At the DFT (r2SCAN) level, Si-doped antipolar orthorhombic Pbca HfO2 with 6.25% of the cation sites occupied by Si (Hf30Si2O64 SQS supercell, one configuration, matched to the polar phase's (001) plane at -2% biaxial strain, own lowest-energy orientation) (remark: not checked against measurements) shows a shortest lattice parameter of the pseudocubic cell of 4.897 Å, an intermediate pseudocubic lattice constant of 5.093 Å and a longest pseudocubic axis of 5.192 Å.

According to DFT (LDA), the antipolar Pbca phase of HfO2 with Sm substituted on 6.25% of the cation sites and 1.56% of the O sites vacant for charge compensation (fully relaxed, single Hf30Sm2O63 SQS) (remark: not checked against measurements) has a shortest lattice parameter of the pseudocubic cell of 4.988 Å, an intermediate pseudocubic lattice constant of 5.032 Å and a longest pseudocubic axis of 5.196 Å.

According to r²SCAN+rVV10, Ge-doped orthorhombic Pbcn Hf0.5Zr0.5O2 with 18.8% of cation sites doped (fully relaxed, single Hf13Zr13Ge6O64 SQS) (remark: not checked against measurements) has a shortest lattice parameter of the pseudocubic cell of 4.940 Å, an intermediate pseudocubic lattice constant of 5.047 Å and a longest pseudocubic axis of 5.379 Å.

At the r²SCAN+rVV10 level, antipolar orthorhombic (Pbca) Hf0.5Zr0.5O2 with Y on 12.5% of the cation sites and compensating vacancies on 3.12% of the O sites (stress-free, one quasi-random Hf14Zr14Y4O62 cell) shows a shortest lattice parameter of the pseudocubic cell of 5.062 Å, an intermediate pseudocubic lattice constant of 5.126 Å and a longest pseudocubic axis of 5.257 Å.

According to DFT-PBEsol, monoclinic (P21/c) Hf0.5Zr0.5O2 with Al on 6.25% of the cation sites, Ge on 3.12% of the cation sites and compensating vacancies on 1.56% of the O sites (stress-free, one quasi-random Zr15Hf14Al2GeO63 cell) (remark: not checked against measurements) has a shortest lattice parameter of the pseudocubic cell of 5.082 Å, an intermediate pseudocubic lattice constant of 5.140 Å and a longest pseudocubic axis of 5.295 Å.

At the DFT-PBEsol level, HfO2 in the monoclinic P21/c structure, cation sublattice 12.5% occupied by Mo and 6.25% vacant to compensate the dopant charge (fully relaxed, single Hf26Mo4O64 SQS) (remark: not checked against measurements) shows a shortest lattice parameter of the pseudocubic cell of 5.063 Å, an intermediate pseudocubic lattice constant of 5.151 Å and a longest pseudocubic axis of 5.287 Å.

At the r²SCAN+rVV10 level, the monoclinic P21/c phase of HfO2 with 12.5% of its cations replaced by Si plane by plane in adjacent cation planes normal to a of the polar phase (no external stress, supercell composition Hf28Si4O64) (remark: not checked against measurements) shows a shortest lattice parameter of the pseudocubic cell of 5.057 Å, an intermediate pseudocubic lattice constant of 5.109 Å and a longest pseudocubic axis of 5.283 Å.

According to hybrid DFT (HSE06), dual cation-doped m-ZrO2 (P21/c) with Gd on 6.25% and Ce on 3.12% of cation sites and charge-compensating vacancies on 1.56% of O sites (fully relaxed, single Zr29Gd2CeO63 SQS) (remark: not checked against measurements) has a shortest lattice parameter of the pseudocubic cell of 5.182 Å, an intermediate pseudocubic lattice constant of 5.225 Å and a longest pseudocubic axis of 5.343 Å.

According to hybrid DFT (HSE06), monoclinic HfO2, space group P21/c, with Sn substituted on 12.5% of the cation sublattice (fully relaxed, single Hf28Sn4O64 SQS) (remark: not checked against measurements) has a shortest lattice parameter of the pseudocubic cell of 5.126 Å, an intermediate pseudocubic lattice constant of 5.148 Å and a longest pseudocubic axis of 5.327 Å.

According to DFT (r2SCAN), monoclinic ZrO2, space group P21/c, doped with strontium (3.12% of cation sites) and containing 1.56% compensating oxygen vacancies (fully relaxed, single Zr31SrO63 SQS) (remark: not checked against measurements) has a shortest lattice parameter of the pseudocubic cell of 5.164 Å, an intermediate pseudocubic lattice constant of 5.239 Å and a longest pseudocubic axis of 5.341 Å.

At the r²SCAN+rVV10 level, antipolar orthorhombic Pbca HfO2 with an uncompensated oxygen-vacancy concentration of 1.56% of O sites (in its most stable orientation for a coherent match to the (001) plane of the polar polymorph under -2% biaxial strain, Hf32O63 supercell) (remark: not checked against measurements) shows a shortest lattice parameter of the pseudocubic cell of 4.916 Å, an intermediate pseudocubic lattice constant of 5.125 Å and a longest pseudocubic axis of 5.222 Å.

At the DFT-PBEsol level, monoclinic ZrO2, space group P21/c, doped with lutetium (6.25% of cation sites) and containing 1.56% compensating oxygen vacancies (Zr30Lu2O63 SQS supercell, one configuration, matched to the polar phase's (111) plane at +2% biaxial strain, own lowest-energy orientation) (remark: not checked against measurements) shows a shortest lattice parameter of the pseudocubic cell of 4.975 Å, an intermediate pseudocubic lattice constant of 5.134 Å and a longest pseudocubic axis of 5.338 Å.

According to r²SCAN+rVV10, monoclinic (P21/c) ZrO2 with In on 12.5% of the cation sites and compensating vacancies on 3.12% of the O sites (stress-free, one quasi-random Zr28In4O62 cell) (remark: not checked against measurements) has a shortest lattice parameter of the pseudocubic cell of 5.168 Å, an intermediate pseudocubic lattice constant of 5.203 Å and a longest pseudocubic axis of 5.333 Å.

At the DFT-PBEsol level, antipolar orthorhombic (Pbca) Hf0.5Zr0.5O2 with Ga on 12.5% of the cation sites and Nb on 12.5% of the cation sites (stress-free, one quasi-random Hf12Zr12Ga4Nb4O64 cell) (remark: not checked against measurements) shows a shortest lattice parameter of the pseudocubic cell of 4.956 Å, an intermediate pseudocubic lattice constant of 5.021 Å and a longest pseudocubic axis of 5.185 Å.

According to DFT (r2SCAN), monoclinic HfO2, space group P21/c, doped with aluminum (6.25% of cation sites) and containing 1.56% compensating oxygen vacancies (Hf30Al2O63 SQS supercell, one configuration, matched to the polar phase's (111) plane at +3% biaxial strain, own lowest-energy orientation) (remark: not checked against measurements) has a shortest lattice parameter of the pseudocubic cell of 4.975 Å, an intermediate pseudocubic lattice constant of 5.146 Å and a longest pseudocubic axis of 5.282 Å.

According to DFT (LDA), P42/nmc HfO2 in which cerium atoms grouped on neighbouring sites replace 12.5% of the host cations (no external stress, supercell composition Hf28Ce4O64) (remark: the tetragonal cell is distorted, and is tetragonal only on average) has a shortest lattice parameter of the pseudocubic cell of 5.056 Å, an intermediate pseudocubic lattice constant of 5.056 Å and a longest pseudocubic axis of 5.160 Å.